| compound | symmetry | case | functional | remark | result |
|---|---|---|---|---|---|
| Zr | P63/mmc | Mg on Zr's site at the I2 stacking fault on (0001) | r2SCAN | - | d_min(Mg–X) at the site nearest the fault plane, X = any neighboring atom 3.204 angstrom; dNN(Mg) far from the fault 3.178 angstrom; relaxation volume Ω_rel in the bulk-like region distant from the fault -2.7 Å3 |
| interstitial Mg in amorphous Al2O3 | - | charge +2 e, most stable site in each amorphous cell, cell-averaged | r2SCAN | this method missed its lab check; a learned potential made the glass | dNN of Mg 1.98 angstrom |
| interstitial Mg atom in amorphous hydrogenated silicon carbonitride, a-SiCN:H, containing 39 at.% H | - | charge +2 e, most stable site in each amorphous cell, cell-averaged | r2SCAN | this method missed its lab check; the glass is a bond-switching model | dNN of Mg 2.03 angstrom |